At the HSE level, Na₂MnGeS₄ (I4̄) shows a maximum local magnetic moment of 4.31 μB, a Js of 0.00 T and an energetic preference for ferromagnetism over the lowest-lying alternative ordering of -5 meV per magnetic atom.
At the r²SCAN level, Cu₂TeS (Pca2₁) shows a ΔEf of -0.1 eV/atom.
According to r²SCAN, CaZrP₂ (R3̄m) has a bulk modulus B0 of 86 GPa.
At the HSE level, AgCu₂PS₄ (Pmn2₁) shows a calculated minimum direct band gap of 2.60 eV and a calculated band gap in the presence of spin-orbit coupling of 2.42 eV.
According to HSE06+D3, CaCo₄(TeO₃)₄Cl₂ (C2/c) has a calculated band-gap energy of 4.1 eV.
According to derived from diffusion Monte Carlo on cohesion (with LDA's fixed nodes) and from the RPA on formation and cohesion (on r2SCAN's orbitals), Ca₃N₂ (C2/m) has a RPA underestimation of the cohesive energy of 0.23 eV/atom.
According to r²SCAN, NaCl-type LuBi has an average volume per atom of 30 Å^3/atom.
According to r2SCAN+rVV10, MgSeO₃ (Pnma) has a shear modulus of elasticity of 65 GPa and a Young's modulus of 160 GPa.
According to derived from the RPA on formation and cohesion (on r2SCAN's orbitals), Ti₄H₅ (P4̄2m) has a random-phase approximation (RPA) formation energy E_f normalized per H atom of -0.683 eV.
According to r²SCAN, langasite-type Ba₃Ga₃NbSi₂O₁₄ has a ΔEf of -2.9 eV/atom.
At the r2SCAN+DMFT at 600 K level, Rb2Ti4O9 (C2/m) shows a share of a single magnetic ion species in the poorer gap edge's states by dynamical mean field theory (DMFT) of 0.00 %.
According to r2SCAN+rVV10, LaBiF₆ (Amm2) has a ΔEf of -3.6 eV/atom.
At the r2SCAN+U level, Ge₂V₂O₇ (C2/c) shows a maximum local magnetic moment of 1.45 μB, a Js of 0.00 T and an energetic preference for ferromagnetism over the lowest-lying alternative ordering of -3 meV per magnetic atom.
According to r2SCAN+rVV10, MnGe₂Se₄ (Pnma) has a bulk modulus B0 of 36 GPa.
According to r2SCAN+D4, CF₄(2 0 1̄) (C2/c) has a surface energy γ of 0.1 J/m2.
At the r²SCAN level, Th₂SiN₂ (I4/mmm) shows an average volume per atom of 21 Å^3/atom.